Computed values

## MgHgS2 (space group P3m1), S vacancy, site 1a at 0 0 0.63, in the growth that favours it most
r2SCAN with HSE06 band edges results
formation energy (charge +2, Fermi level at VBM): -0.84 eV
formation energy (charge +1, Fermi level at VBM): 0.61 eV
formation energy (charge 0, Fermi level at VBM): 0.85 eV
formation energy (charge -1, Fermi level at VBM): 3.11 eV
formation energy (charge -2, Fermi level at VBM): 4.92 eV

## CaCuN (space group P42/mmc), Cu_i defect, in the growth environment that most promotes this defect
r2SCAN with HSE06 band edges results
formation energy (charge +1, Fermi level at VBM): 1.83 eV
formation energy (charge 0, Fermi level at VBM): 3.20 eV